Q: What does r2SCAN+rVV10 give for a free-standing (100) film of 6 cation layers cut from polar orthorhombic (Pca21) Hf0.5Zr0.5O2 (polar axis c, Hf and Zr in alternate planes, at -1.5% biaxial strain, bare) (remark: not checked against measurements)?
A: The polar displacement in the middle of the film as a fraction of the bulk value, along the bulk displacement direction is 84 %, the magnitude of the in-plane cation–anion polar displacement at the film center is 0.263 Å and the polar displacement Δz (cation minus anion) in the central layers of the slab, toward the positive surface is 0.005 Å.

Task: estimate the scalar-relativistic r2SCAN result for the isolated neutral Cr–Mo diatomic system (lowest electronic state found, positive if the Mo end is positive).
Answer: dipole moment with the atoms 0.6 Å apart 2.83 D, dipole moment with the atoms 0.7 Å apart -1.40 D, dipole moment with the atoms 0.8 Å apart -1.21 D, dipole moment with the atoms 0.9 Å apart -1.13 D, dipole moment with the atoms 1 Å apart -1.07 D and dipole moment with the atoms 1.1 Å apart -0.90 D

Q: What does RPBE ΔSCF on r2SCAN+rVV10 geometries give for a surface Ru atom (bonded to H and 9 Ru, and to S of the adsorbate; 1.2 Å below the adsorbate-free surface's top heavy atom) beside reacted PhSH (split into C6H5S (on O and Ru) and H (on Ru)) on Ru(0001)-p(2×2)-O (θ = 1/4, hcp sites) (coverage 0.99 per nm²) (remark: its lab check passed, but had no case like this; other products may be lower)?
A: The Ru 3d5/2 core-electron binding energy (CEBE) from EF on a scale anchored to one measured line is 279.86 eV and the Ru 3d5/2 core-level shift with respect to the substrate line is -0.14 eV.

Q: What does r2SCAN give for an In atom (bonded to 5 O at 2.08 to 2.17 Å) in low-density a-InGaZnO4 (ρ = 5.53 g/cm³) (defect-free, quenched sample 6) (remark: such values missed their lab check, which had only other elements; a learned potential made the glass; the sign means little, as η is near 1)?
A: The ¹¹⁵In NQCC (C_Q) is 130 MHz and the EFG tensor asymmetry is 0.92.

Task: estimate the scalar-relativistic r2SCAN result for the isolated neutral Pd–Os diatomic system (lowest electronic state found).
Answer: relative energy E_rel of the second-lowest vs. the lowest electronic configuration found at 0.4 Å 0.48 eV, relative energy E_rel of the second-lowest vs. the lowest electronic configuration found at 0.45 Å 0.31 eV, relative energy E_rel of the second-lowest vs. the lowest electronic configuration found at 0.5 Å 0.18 eV, relative energy E_rel of the second-lowest vs. the lowest electronic configuration found at 0.6 Å 0.85 eV, relative energy E_rel of the second-lowest vs. the lowest electronic configuration found at 0.7 Å 0.14 eV and relative energy E_rel of the second-lowest vs. the lowest electronic configuration found at 0.8 Å 0.57 eV

Q: What does ωB97M-V//ωB97X-D3(BJ) give for FeI3⁺(g) dissociating from its rearranged geometry to FeI2(g) and I⁺(g) (remark: not checked against measurements; unsure, as CCSD(T) disagrees; includes a large, rough spin-orbit shift)?
A: The D(0 K) is 2.46 eV.

Q: What does r2SCAN on r2SCAN+rVV10 geometries give for a surface Si atom (bonded to 2 Si and 4 Ti, and to Si of the adsorbate; 0.1 Å below the adsorbate-free surface's top heavy atom) beside intact adsorbed SiF4 on clean (001) face of TiSi2 in the C54 structure (coverage 0.64 per nm²) (remark: the thin slab distorts; the surface is metastable, as it has a lower form; a bond of the surface opens)?
A: The ground-state Bader charge of Si is -0.44 e and the net Bader charge of the core-ionized silicon atom, core-hole charge included is -1.35 e.

Q: What does rev-vdW-DF2//r2SCAN+rVV10 give for MoCl5 adsorbed on a full inhibitor layer of HCOOH (bound by HCOOH → CHO2* + ½ H2; 5.6 per nm²), less one molecule per cell, on TiN(100) (clean surface) (1.78 nm² cell) (remark: not checked against measurements)?
A: The adsorption energy for molecular (undissociated) adsorption, negative if favourable is -2.09 eV.